Simulation summary

We ran r2SCAN+rVV10 on Mo6AuSe6 in C2/m and found that its plasma frequency is 1.44 eV, its Fermi-surface rms average of v_F is 2.02 ×10⁵ m/s, its ρ_0λ product is 61.4 ×10⁻¹⁶ Ω m², its minimum unscreened plasma frequency is 0.58 eV, its ħω_p (max) is 2.06 eV and its resistivity scaling figure of merit ρλ for the best axis is 38.9 ×10⁻¹⁶ Ω m².
When Y2TaRu3 in Cmmm is calculated with r2SCAN meta-GGA, the plasma frequency is 4.66 eV, the Fermi-surface rms average of v_F is 7.43 ×10⁵ m/s, the ρ_0λ product is 17.2 ×10⁻¹⁶ Ω m², the minimum unscreened plasma frequency is 4.51 eV, the ħω_p (max) is 4.89 eV and the resistivity scaling figure of merit ρλ for the best axis is 15.7 ×10⁻¹⁶ Ω m².
When OsEu6O12 in R-3 is calculated with r2SCAN meta-GGA, the plasma frequency is 0.52 eV, the Fermi-surface rms average of v_F is 0.43 ×10⁵ m/s, the ρ_0λ product is 87.3 ×10⁻¹⁶ Ω m², the minimum unscreened plasma frequency is 0.50 eV, the ħω_p (max) is 0.56 eV and the resistivity scaling figure of merit ρλ for the best axis is 76.1 ×10⁻¹⁶ Ω m².
We ran r2SCAN meta-GGA on Ag5SrSe4 in Immm and found that its plasma frequency is 2.13 eV, its Fermi-surface rms average of v_F is 2.88 ×10⁵ m/s, its ρ_0λ product is 34.6 ×10⁻¹⁶ Ω m², its minimum unscreened plasma frequency is 1.08 eV, its ħω_p (max) is 2.75 eV and its resistivity scaling figure of merit ρλ for the best axis is 23.7 ×10⁻¹⁶ Ω m².
We ran r2SCAN meta-GGA on BiRhSb in P2_1/c and found that its plasma frequency is 1.34 eV, its Fermi-surface rms average of v_F is 3.49 ×10⁵ m/s, its ρ_0λ product is 103 ×10⁻¹⁶ Ω m², its minimum unscreened plasma frequency is 1.13 eV, its ħω_p (max) is 1.47 eV and its resistivity scaling figure of merit ρλ for the best axis is 92.4 ×10⁻¹⁶ Ω m².
When YMg4Pt15 in P4/mmm is calculated with r2SCAN meta-GGA, the plasma frequency is 4.80 eV, the Fermi-surface rms average of v_F is 3.84 ×10⁵ m/s, the ρ_0λ product is 9.42 ×10⁻¹⁶ Ω m², the minimum unscreened plasma frequency is 3.89 eV, the ħω_p (max) is 5.20 eV and the resistivity scaling figure of merit ρλ for the best axis is 7.99 ×10⁻¹⁶ Ω m².
When AlB2-type zirconium boride is calculated with r2SCAN meta-GGA, the plasma frequency is 4.56 eV, the Fermi-surface rms average of v_F is 9.55 ×10⁵ m/s, the ρ_0λ product is 23.1 ×10⁻¹⁶ Ω m², the minimum unscreened plasma frequency is 4.44 eV, the ħω_p (max) is 4.61 eV and the resistivity scaling figure of merit ρλ for the best axis is 22.5 ×10⁻¹⁶ Ω m².
We ran r2SCAN meta-GGA on HfNi3Zn9 in C2/m and found that its plasma frequency is 3.75 eV, its Fermi-surface rms average of v_F is 4.50 ×10⁵ m/s, its ρ_0λ product is 16.9 ×10⁻¹⁶ Ω m², its minimum unscreened plasma frequency is 3.46 eV, its ħω_p (max) is 4.07 eV and its resistivity scaling figure of merit ρλ for the best axis is 14.9 ×10⁻¹⁶ Ω m².
When Zr (zirconium) in P6_3/mmc is calculated with r2SCAN meta-GGA, the plasma frequency is 4.37 eV, the Fermi-surface rms average of v_F is 3.40 ×10⁵ m/s, the ρ_0λ product is 9.49 ×10⁻¹⁶ Ω m², the minimum unscreened plasma frequency is 4.29 eV, the ħω_p (max) is 4.41 eV and the resistivity scaling figure of merit ρλ for the best axis is 8.72 ×10⁻¹⁶ Ω m².
We ran r2SCAN meta-GGA on YbNaP2S6 in P-1 and found that its plasma frequency is 0.46 eV, its Fermi-surface rms average of v_F is 0.61 ×10⁵ m/s, its ρ_0λ product is 173 ×10⁻¹⁶ Ω m², its minimum unscreened plasma frequency is 0.30 eV, its ħω_p (max) is 0.61 eV and its resistivity scaling figure of merit ρλ for the best axis is 120 ×10⁻¹⁶ Ω m².
When VInO2 in C2/m is calculated with r2SCAN+U, the plasma frequency is 1.67 eV, the Fermi-surface rms average of v_F is 5.29 ×10⁵ m/s, the ρ_0λ product is 109 ×10⁻¹⁶ Ω m², the minimum unscreened plasma frequency is 0.49 eV, the ħω_p (max) is 2.29 eV and the resistivity scaling figure of merit ρλ for the best axis is 57.9 ×10⁻¹⁶ Ω m².
When Au4In2Si in P21/m is calculated with r2SCAN meta-GGA, the plasma frequency is 4.77 eV, the Fermi-surface rms average of v_F is 7.59 ×10⁵ m/s, the ρ_0λ product is 17.5 ×10⁻¹⁶ Ω m², the minimum unscreened plasma frequency is 4.64 eV, the ħω_p (max) is 4.94 eV and the resistivity scaling figure of merit ρλ for the best axis is 16.3 ×10⁻¹⁶ Ω m².
When MgIrGa in P-6m2 is calculated with r2SCAN meta-GGA, the plasma frequency is 6.47 eV, the Fermi-surface rms average of v_F is 9.42 ×10⁵ m/s, the ρ_0λ product is 11.6 ×10⁻¹⁶ Ω m², the minimum unscreened plasma frequency is 3.81 eV, the ħω_p (max) is 7.45 eV and the resistivity scaling figure of merit ρλ for the best axis is 9.13 ×10⁻¹⁶ Ω m².
When AlPt2MgCa in I-4m2 is calculated with r2SCAN meta-GGA, the plasma frequency is 5.54 eV, the Fermi-surface rms average of v_F is 7.90 ×10⁵ m/s, the ρ_0λ product is 13.4 ×10⁻¹⁶ Ω m², the minimum unscreened plasma frequency is 5.24 eV, the ħω_p (max) is 6.09 eV and the resistivity scaling figure of merit ρλ for the best axis is 11.9 ×10⁻¹⁶ Ω m².
When ZnPd14Mg in P4/mmm is calculated with r2SCAN meta-GGA, the plasma frequency is 4.89 eV, the Fermi-surface rms average of v_F is 3.40 ×10⁵ m/s, the ρ_0λ product is 8.50 ×10⁻¹⁶ Ω m², the minimum unscreened plasma frequency is 4.31 eV, the ħω_p (max) is 5.15 eV and the resistivity scaling figure of merit ρλ for the best axis is 7.90 ×10⁻¹⁶ Ω m².
We ran r2SCAN meta-GGA on Sn5Ru3Sm2 in I-43m and found that its plasma frequency is 2.12 eV, its Fermi-surface rms average of v_F is 2.17 ×10⁵ m/s, its ρ_0λ product is 27.1 ×10⁻¹⁶ Ω m² and its current spin polarisation P is -3 %.
We ran r2SCAN meta-GGA on BaMg2Si2 in I4/mmm and found that its plasma frequency is 1.96 eV, its Fermi-surface rms average of v_F is 4.86 ×10⁵ m/s, its ρ_0λ product is 64.7 ×10⁻¹⁶ Ω m², its minimum unscreened plasma frequency is 1.67 eV, its ħω_p (max) is 2.09 eV and its resistivity scaling figure of merit ρλ for the best axis is 59.8 ×10⁻¹⁶ Ω m².
We ran r2SCAN meta-GGA on AlIn3Ir2Ca2 in Cm and found that its plasma frequency is 4.26 eV, its Fermi-surface rms average of v_F is 5.68 ×10⁵ m/s, its ρ_0λ product is 16.1 ×10⁻¹⁶ Ω m², its minimum unscreened plasma frequency is 2.80 eV, its ħω_p (max) is 4.96 eV and its resistivity scaling figure of merit ρλ for the best axis is 11.5 ×10⁻¹⁶ Ω m².
When GaMgGe in R-3m is calculated with r2SCAN meta-GGA, the plasma frequency is 4.83 eV, the Fermi-surface rms average of v_F is 8.79 ×10⁵ m/s, the ρ_0λ product is 19.8 ×10⁻¹⁶ Ω m², the minimum unscreened plasma frequency is 2.98 eV, the ħω_p (max) is 5.52 eV and the resistivity scaling figure of merit ρλ for the best axis is 16.0 ×10⁻¹⁶ Ω m².
When NbNi2Zn in Fm-3m is calculated with r2SCAN meta-GGA, the plasma frequency is 4.14 eV, the Fermi-surface rms average of v_F is 2.92 ×10⁵ m/s and the ρ_0λ product is 9.08 ×10⁻¹⁶ Ω m².
We ran r2SCAN meta-GGA on Nb3C2S in P6_3/mmc and found that its plasma frequency is 4.60 eV, its Fermi-surface rms average of v_F is 5.28 ×10⁵ m/s and its ρ_0λ product is 13.3 ×10⁻¹⁶ Ω m².
When Al2MoTi5 in I4/mmm is calculated with r2SCAN meta-GGA, the plasma frequency is 2.36 eV, the Fermi-surface rms average of v_F is 2.75 ×10⁵ m/s, the ρ_0λ product is 26.3 ×10⁻¹⁶ Ω m², the minimum unscreened plasma frequency is 2.14 eV, the ħω_p (max) is 2.46 eV and the resistivity scaling figure of merit ρλ for the best axis is 25.5 ×10⁻¹⁶ Ω m².
When HfFeSr2O6 in Fm-3m is calculated with r2SCAN+U, the plasma frequency is 2.69 eV, the Fermi-surface rms average of v_F is 5.25 ×10⁵ m/s and the ρ_0λ product is 36.1 ×10⁻¹⁶ Ω m².
We ran r2SCAN+U+rVV10 on CuKSbI6 in C2 and found that its plasma frequency is 1.93 eV, its Fermi-surface rms average of v_F is 3.98 ×10⁵ m/s, its ρ_0λ product is 56.5 ×10⁻¹⁶ Ω m², its minimum unscreened plasma frequency is 1.39 eV, its ħω_p (max) is 2.48 eV and its resistivity scaling figure of merit ρλ for the best axis is 37.3 ×10⁻¹⁶ Ω m².